Q: What does DFT-r2SCAN give for a Ga atom (bonded to 5 O; 3.51 Å from the defect) at interstitial H (charge -1; as a hydroxyl; nearest metals Ga at 2.3 Å, Ga at 2.6 Å, In at 2.7 Å, Ga at 2.8 Å and Ga at 3.1 Å) in amorphous In-Ga mixed oxide with a molar In-to-Ga ratio of 1:5 (remark: not checked against measurements; a learned potential made the glass; metals trap two of the electrons, and in HSE06 such forms are almost never as stable as charge +1; without the cell's charged background, about 0.2 eV higher per unit of positive charge; with the core hole its sign may differ)?
A: The initial-state Ga 1s binding-energy shift (relative to its element's mean in the defect-free film) is 0.02 eV and the initial-state Ga 1s binding-energy shift (relative to the same atom without the defect) is -0.03 eV.

Task: estimate the DFT-r2SCAN result for a Ga atom (bonded to 4 O; 3.09 Å from the defect) at an O vacancy with one H 3.7 Å away (charge -1; as H on metal; the missing O was bonded to 1 Ga and 3 Zn; the metals nearest to the vacant site are Ga at 1.3 Å, Ga at 1.7 Å, Zn at 2.3 Å, Zn at 3.3 Å and Zn at 3.4 Å) in amorphous In-Ga-Zn-O (In:Ga:Zn = 1:3:6) (remark: not checked against measurements; a learned potential made the glass; metals trap two of the electrons, and in HSE06 such forms are almost never as stable as charge +1; without the cell's charged background, about 0.2 eV higher per unit of positive charge; with the core hole its sign may differ).
Answer: initial-state Ga 1s binding-energy shift (relative to its element's mean in the defect-free film) 0.32 eV and initial-state Ga 1s binding-energy shift (relative to the same atom without the defect) 0.12 eV

Task: estimate the DFT-r2SCAN result for a Ga atom (bonded to 5 O; 3.78 Å from the defect) at an O vacancy holding one H (charge -1; as H on metal; the missing O was bonded to 1 In, 1 Ga and 1 Zn; nearest metals Ga at 1.7 Å, In at 2.0 Å, Zn at 2.2 Å, Ga at 3.2 Å and Ga at 3.7 Å) in amorphous In-Ga-Zn-O (In:Ga:Zn = 1:4:1) (remark: not checked against measurements; a learned potential made the glass; metals trap two of the electrons, and in HSE06 such forms are almost never as stable as charge +1; without the cell's charged background, about 0.2 eV higher per unit of positive charge; with the core hole its sign may differ).
Answer: initial-state Ga 1s binding-energy shift (relative to its element's mean in the defect-free film) -0.20 eV and initial-state Ga 1s binding-energy shift (relative to the same atom without the defect) 0.05 eV

Task: estimate the DFT-r2SCAN result for a Ga atom (bonded to 5 O; 3.93 Å from the defect) at an O vacancy holding one H (charge +1; as H on metal; the missing O was bonded to 2 In and 2 Ga; nearest metals Ga at 1.8 Å, Ga at 2.1 Å, In at 2.5 Å, In at 2.6 Å and In at 3.6 Å) in amorphous In-Ga-Zn-O (In:Ga:Zn = 3:2:1) (remark: not checked against measurements; a learned potential made the glass; without the cell's charged background, about 0.2 eV higher per unit of positive charge; with the core hole its sign may differ).
Answer: initial-state Ga 1s binding-energy shift (relative to its element's mean in the defect-free film) -0.03 eV and initial-state Ga 1s binding-energy shift (relative to the same atom without the defect) 0.06 eV

Task: estimate the DFT-r2SCAN result for a Ga atom (bonded to 4 O; 3.81 Å from the defect) at an O vacancy holding one H (charge -1; as H on metal; the missing O was bonded to 3 Ga; nearest metals Ga at 1.6 Å, Ga at 1.7 Å, Ga at 2.2 Å, Zn at 3.3 Å and Ga at 3.5 Å) in amorphous Ga-Zn mixed oxide with a molar Ga-to-Zn ratio of 2:1 (remark: not checked against measurements; a learned potential made the glass; metals trap two of the electrons; without the cell's charged background, about 0.2 eV higher per unit of positive charge; with the core hole its sign may differ).
Answer: initial-state Ga 1s binding-energy shift (relative to its element's mean in the defect-free film) 0.22 eV and initial-state Ga 1s binding-energy shift (relative to the same atom without the defect) -0.11 eV

Q: What does DFT-r2SCAN give for a Ga atom (bonded to 4 O; 3.11 Å from the defect) at interstitial H (charge -1; as a hydroxyl; nearest metals Zn at 2.6 Å, Zn at 2.6 Å, In at 2.6 Å, In at 2.8 Å and In at 2.8 Å) in amorphous In-Ga-Zn-O (In:Ga:Zn = 2:1:3) (remark: not checked against measurements; a learned potential made the glass; it may ionize in a larger cell; metals trap two of the electrons, and in HSE06 such forms are almost never as stable as charge +1; includes a lasting rearrangement of the glass; without the cell's charged background, about 0.2 eV higher per unit of positive charge; with the core hole its sign may differ)?
A: The initial-state Ga 1s binding-energy shift (relative to its element's mean in the defect-free film) is 0.08 eV and the initial-state Ga 1s binding-energy shift (relative to the same atom without the defect) is -0.04 eV.

Task: estimate the DFT-r2SCAN result for a Ga atom (with a share of the trapped electrons; neighbours O at 1.86, 1.91 and 1.95 Å; nearest metal Ga at 2.54 Å; 1.65 Å from the defect) at an O vacancy holding one H (charge -1; as H on metal; the missing O was bonded to 1 In and 2 Ga; nearest metals Ga at 1.7 Å, Ga at 1.8 Å, In at 2.4 Å, Zn at 2.8 Å and Zn at 3.2 Å) in glassy InGaZnO4 (remark: not checked against measurements; a learned potential made the glass; metals trap two of the electrons, and in HSE06 such forms are almost never as stable as charge +1; without the cell's charged background, about 0.2 eV higher per unit of positive charge; with the core hole its sign may differ).
Answer: initial-state Ga 1s binding-energy shift (relative to its element's mean in the defect-free film) -0.28 eV and initial-state Ga 1s binding-energy shift (relative to the same atom without the defect) 0.16 eV

Task: estimate the DFT-r2SCAN result for a Ga atom (bonded to 4 O; 2.92 Å from the defect) at an O vacancy holding one H (charge +1; as H on metal; the missing O was bonded to 3 Ga; nearest metals Ga at 1.7 Å, Ga at 2.3 Å, Ga at 2.5 Å, Ga at 2.9 Å and Ga at 3.3 Å) in amorphous Ga-Zn mixed oxide with a molar Ga-to-Zn ratio of 5:1 (remark: not checked against measurements; a learned potential made the glass; without the cell's charged background, about 0.2 eV higher per unit of positive charge; with the core hole its sign may differ).
Answer: initial-state Ga 1s binding-energy shift (relative to its element's mean in the defect-free film) 0.01 eV and initial-state Ga 1s binding-energy shift (relative to the same atom without the defect) 0.07 eV

Task: estimate the DFT-r2SCAN result for a Ga atom (bonded to 4 O; 3.76 Å from the defect) at two interstitial H from a split H2 (charge 0; as one H on metal and a hydroxyl; the metals nearest to either H are Zn at 1.6 Å, Zn at 1.9 Å, Ga at 2.3 Å, Zn at 2.5 Å and In at 2.7 Å) in amorphous In-Ga-Zn-O (In:Ga:Zn = 3:1:2) (remark: not checked against measurements; a learned potential made the glass; includes a lasting rearrangement of the glass; with the core hole its sign may differ).
Answer: initial-state Ga 1s binding-energy shift (relative to its element's mean in the defect-free film) -0.03 eV and initial-state Ga 1s binding-energy shift (relative to the same atom without the defect) -0.02 eV

Q: What does DFT-r2SCAN give for a Ga atom (bonded to 5 O; 2.50 Å from the defect) at interstitial H (charge +1; as a hydroxyl; nearest metals In at 2.5 Å, In at 2.5 Å, Ga at 2.5 Å, Ga at 2.5 Å and In at 2.9 Å) in amorphous In-Ga-Zn-O (In:Ga:Zn = 2:1:1) (remark: not checked against measurements; a learned potential made the glass; without the cell's charged background, about 0.2 eV higher per unit of positive charge; with the core hole its sign may differ)?
A: The initial-state Ga 1s binding-energy shift (relative to its element's mean in the defect-free film) is 0.42 eV and the initial-state Ga 1s binding-energy shift (relative to the same atom without the defect) is 0.11 eV.

Task: estimate the DFT-r2SCAN result for a Ga atom (bonded to 5 O; 3.70 Å from the defect) at an O vacancy holding two H (charge +2; as one H on metal and a hydroxyl; the missing O was bonded to 1 In and 2 Ga; nearest metals Ga at 1.9 Å, In at 2.2 Å, Ga at 2.5 Å, Ga at 2.8 Å and Ga at 3.6 Å) in amorphous In-Ga mixed oxide with a molar In-to-Ga ratio of 1:2 (remark: not checked against measurements; a learned potential made the glass; without the cell's charged background, about 0.2 eV higher per unit of positive charge; with the core hole its sign may differ).
Answer: initial-state Ga 1s binding-energy shift (relative to its element's mean in the defect-free film) -0.12 eV and initial-state Ga 1s binding-energy shift (relative to the same atom without the defect) 0.09 eV

Task: estimate the DFT-r2SCAN result for a Ga atom (bonded to 4 O; 2.77 Å from the defect) at an O vacancy holding one H (charge +1; as H on metal; the missing O was bonded to 2 Ga and 1 Zn; nearest metals Ga at 1.8 Å, Zn at 1.9 Å, Ga at 2.8 Å, Ga at 3.2 Å and In at 3.5 Å) in amorphous In-Ga-Zn oxide (In:Ga:Zn = 10:1:1) (remark: not checked against measurements; a learned potential made the glass; without the cell's charged background, about 0.2 eV higher per unit of positive charge; with the core hole its sign may differ).
Answer: initial-state Ga 1s binding-energy shift (relative to its element's mean in the defect-free film) -0.20 eV and initial-state Ga 1s binding-energy shift (relative to the same atom without the defect) 0.08 eV

Q: What does DFT-r2SCAN give for a Ga atom (bonded to 5 O; 3.49 Å from the defect) at interstitial H (charge -1; as H on metal; nearest metals Ga at 1.6 Å, Zn at 2.1 Å, Ga at 2.9 Å, Zn at 3.0 Å and Zn at 3.3 Å) in amorphous Ga-Zn mixed oxide with a molar Ga-to-Zn ratio of 1:1 (remark: not checked against measurements; a learned potential made the glass; usually not the lowest form at this charge; without the cell's charged background, about 0.2 eV higher per unit of positive charge; with the core hole its sign may differ)?
A: The initial-state Ga 1s binding-energy shift (relative to its element's mean in the defect-free film) is 0.15 eV and the initial-state Ga 1s binding-energy shift (relative to the same atom without the defect) is -0.05 eV.

Task: estimate the DFT-r2SCAN result for a Ga atom (bonded to 4 O; 2.34 Å from the defect) at interstitial H (charge +1; as a hydroxyl; nearest metals Ga at 2.3 Å, In at 2.6 Å, In at 2.7 Å, In at 2.9 Å and In at 2.9 Å) in amorphous In-Ga-Zn oxide (In:Ga:Zn = 2:3:1) (remark: not checked against measurements; a learned potential made the glass; without the cell's charged background, about 0.2 eV higher per unit of positive charge; with the core hole its sign may differ).
Answer: initial-state Ga 1s binding-energy shift (relative to its element's mean in the defect-free film) -0.10 eV and initial-state Ga 1s binding-energy shift (relative to the same atom without the defect) 0.00 eV

Q: What does DFT-r2SCAN give for a Ga atom (bonded to 4 O; 2.80 Å from the defect) at interstitial H (charge -1; as a hydroxyl; nearest metals Zn at 2.4 Å, Zn at 2.5 Å, Zn at 2.5 Å, Zn at 2.6 Å and Ga at 2.8 Å) in amorphous Ga-Zn oxide (Ga:Zn = 1:5) (remark: not checked against measurements; a learned potential made the glass; metals trap two of the electrons, and in HSE06 such forms are almost never as stable as charge +1; includes a lasting rearrangement of the glass; without the cell's charged background, about 0.2 eV higher per unit of positive charge; with the core hole its sign may differ)?
A: The initial-state Ga 1s binding-energy shift (relative to its element's mean in the defect-free film) is 0.13 eV and the initial-state Ga 1s binding-energy shift (relative to the same atom without the defect) is 0.29 eV.

Q: What does DFT-r2SCAN give for a Ga atom (with a share of the trapped electrons; neighbours O at 1.89, 1.91 and 2.00 Å; nearest metal Ga at 2.46 Å; 2.48 Å from the defect) at interstitial H (charge -1; as a hydroxyl; nearest metals Ga at 2.5 Å, Ga at 2.6 Å, Ga at 3.1 Å, Ga at 3.1 Å and Ga at 3.2 Å) in glassy Ga2O3 (remark: not checked against measurements; a learned potential made the glass; metals trap two of the electrons; includes a lasting rearrangement of the glass; without the cell's charged background, about 0.2 eV higher per unit of positive charge; with the core hole its sign may differ)?
A: The initial-state Ga 1s binding-energy shift (relative to its element's mean in the defect-free film) is -0.31 eV and the initial-state Ga 1s binding-energy shift (relative to the same atom without the defect) is -0.34 eV.